Calculated properties

Q: What does HSE06@PBE give for the (11$\bar{2}$0) face of PbSnSTe (R3m) (film thickness 6.6 Å)?
A: The E$_{vac}$ − E$_{CBM}$ is 3.9 eV.

Task: estimate the DFT-PBEsol result for the (100) face of WMoSi$_4$ (C2/m) (film thickness 7.9 Å).
Answer: electronic density of states near the Fermi level (within about 0.2 eV) 0.571 states/eV per atom

Q: What does DFT (LDA) give for NbW$_2$MoS$_8$ (P$\bar{6}$m2) (remark: doubtful)?
A: The electronic density of states near the Fermi level (within about 0.4 eV) is 0.189 states/eV per atom.

Q: What does DFT-PBEsol give for the (110) surface of CdO (Fm-3m) (8.3 Å film) (remark: doubtful)?
A: The electronic density of states near the Fermi level (within about 0.2 eV) is 0.161 states/eV per atom.

Q: What does PET-MAD-S 1.6 (machine-learned potential) give for a neutral F interstitial in CdHgSeTe (P3m1) (36-atom cell, from the pure elements)?
A: The ΔE$_f$ is -2.3 eV.

Task: estimate the r2SCAN+rVV10 result for a 2D slab of 2H-MoTe$_2$ (P6$_3$/mmc) (4-layer slab).
Answer: average electron effective mass 0.53 m_e

Q: What does PBE+D3 give for the (11$\bar{2}$0) face of CuPt-ordered Ga$_2$PAs (film thickness 4.0 Å) (remark: doubtful: it includes the strain energy of another functional's geometry)?
A: The surface energy is 0.7 J/m².

Task: estimate the PBEsol+D3(BJ) result for a Sb dopant on a Se site in In$_2$SeS (P$\bar{6}$m2) (Sb doping level: 25%).
Answer: computed highest occupied to lowest unoccupied eigenvalue gap 0.000 eV